First-principles data

r2SCAN+rVV10 gives the reaction C4H7O2* + H2O → nPrCOOH + OH* at a full inhibitor layer of butanoic acid (bound by nPrCOOH + OH* → C4H7O2* + H2O; 3.4 per nm²) on amorphous SiO2 film surface with an areal OH density of 4.1/nm² (1.45 nm² cell) (remark: this method missed its lab check on layers' densities and losses; a higher saddle may lie on the way; one patch of a glass that a learned potential made; the slab has a lower form) an activation barrier (from the adsorbed state) of 0.91 eV and a transition-state energy (relative to the separated reactants) of 0.35 eV.